RbTlO2 (R-3m, rhombohedral), temperature: 300 | PET-OMAD, anharmonic (SCPH), static frequency at 300 K (on a structure that the potential relaxed and DFT didn't) | static SCPH frequency of the lowest zone-center optical mode at 300 K using an MLIP: 69 1/cm
La2O2Se (P-3m1), temperature: 300 | PET-OMat, anharmonic (SCPH), static frequency at 300 K, on a structure that the potential relaxed and DFT didn't | static SCPH frequency of the lowest zone-center optical mode at 300 K using an MLIP: 94 1/cm
Ca3SbN (Pm-3m), temperature: 300 | PET-MAD, anharmonic (SCPH), static frequency at 300 K, on a structure that the potential relaxed and DFT didn't | static SCPH frequency of the lowest zone-center optical mode at 300 K using an MLIP: 116 1/cm
cubic CaZrF6 (Fm-3m), temperature: 300 | PET-MAD, anharmonic (SCPH), static frequency at 300 K, on a structure that the potential relaxed and DFT didn't | static SCPH frequency of the lowest zone-center optical mode at 300 K using an MLIP: 27 1/cm
Cs2MgSiO4 (F-43m, cubic), temperature: 300 | PET-OMAD, anharmonic (SCPH), static frequency at 300 K (on a structure that the potential relaxed and DFT didn't) | static SCPH frequency of the lowest zone-center optical mode at 300 K using an MLIP: -14 1/cm
CsAlSiO4 (F-43m, cubic), temperature: 300 | PET-MAD, anharmonic (SCPH), static frequency at 300 K, on a structure that the potential relaxed and DFT didn't | static SCPH frequency of the lowest zone-center optical mode at 300 K using an MLIP: 111 1/cm
Li2TlPb (Fm-3m, cubic), temperature: 300 | PET-OMAD, anharmonic (SCPH), static frequency at 300 K, on a structure that the potential relaxed and DFT didn't | static SCPH frequency of the lowest zone-center optical mode at 300 K using an MLIP: 55 1/cm
LiRh6SiB3 (P-6m2, hexagonal), temperature: 300 | PET-OMAD, anharmonic (SCPH), static frequency at 300 K, on a structure that the potential relaxed and DFT didn't | static SCPH frequency of the lowest zone-center optical mode at 300 K using an MLIP: 73 1/cm
CsN3 (I4/mcm), temperature: 300 | PET-OMAD, anharmonic (SCPH), static frequency at 300 K (on a structure that the potential relaxed and DFT didn't) | static SCPH frequency of the lowest zone-center optical mode at 300 K using an MLIP: 46 1/cm
cadmium gallate (Fd-3m, cubic), temperature: 300 | PET-OMAD, anharmonic (SCPH), static frequency at 300 K, on a structure that the potential relaxed and DFT didn't | static SCPH frequency of the lowest zone-center optical mode at 300 K using an MLIP: 123 1/cm
zinc germanium nitride (Pna21, orthorhombic), temperature: 300 | PET-MAD, anharmonic (SCPH), static frequency at 300 K, on a structure that the potential relaxed and DFT didn't | static SCPH frequency of the lowest zone-center optical mode at 300 K using an MLIP: 132 1/cm
Li2As (Fm-3m, cubic), temperature: 300 | PET-OMAD, anharmonic (SCPH), static frequency at 300 K, on a structure that the potential relaxed and DFT didn't | static SCPH frequency of the lowest zone-center optical mode at 300 K using an MLIP: 276 1/cm